Zn4S3 (P-43m) / r2SCAN / mass density: 4.47 g/cm³ / energy above the convex hull of competing phases: 277 meV atom⁻¹ / E_coh: 2.67 eV atom⁻¹
beta-silver metavanadate (Cm) / r2SCAN+rVV10 / mass density: 5.62 g/cm³ / energy above the convex hull of competing phases: -14 meV atom⁻¹ / E_coh: 5.21 eV atom⁻¹; vs observed: AgVO3 (orthorhombic): density = 5200 kg/m³
pyrochlore lutetium stannate / r2SCAN / mass density: 8.50 g/cm³ / energy above the convex hull of competing phases: -18 meV atom⁻¹ / E_coh: 5.98 eV atom⁻¹
zinc antimonate (ZnSb2O6) (P-31m) / r2SCAN / mass density: 6.43 g/cm³ / energy above the convex hull of competing phases: 79 meV atom⁻¹ / E_coh: 4.15 eV atom⁻¹; vs observed: ZnSb2O6 (tetragonal, C4 type, P42/mnm): density = 6.75 g/cm³